B20 PtAl (space group P2₁3), palladium-on-aluminum substitution (PdAl), 1 in 16 by AM05 (remark: doubtful: it includes the strain energy of another functional's geometry) => substitution energy 2.2 eV
InAl₂P₂As (space group P6₃mc), germanium-on-arsenic substitution (GeAs), 1 in 8 by PET-OMat-S (machine-learned potential) => substitution energy 1.1 eV
ordered GeS₀.₃₇₅Te₀.₆₂₅ (space group Pm), antimony-on-tellurium substitution (SbTe) (site 1 of 5), 1 in 10 by vdW-DF-cx (remark: doubtful: it includes the strain energy of another functional's geometry) => substitution energy 0.7 eV
CaGa₂As₂O₇ (space group R32), fluorine-on-oxygen substitution (FO) (2-fold site), 1 in 21 by SevenNet-l3i5 (machine-learned potential) => substitution energy -0.6 eV
LiVSe₂ (space group R3m), iron-on-vanadium substitution (Fe_V), 1 in 7 by MS-B86bl (remark: doubtful: it includes the strain energy of another functional's geometry) => substitution energy 1.5 eV
K2PbZrSe4 (space group P2/m), Cl substituting for Se (6-fold site), 1 in 16 by SevenNet-l3i5 (machine-learned potential) => substitution energy -0.7 eV
SrBi₂O₄ (space group R3̄m), germanium-on-bismuth substitution (GeBi), 1 in 8 by rVV10 => substitution energy -0.8 eV
C15 ZrCr₂, tungsten-on-zirconium substitution (WZr), 1 in 8 by DFT (r2SCAN) => substitution energy 0.2 eV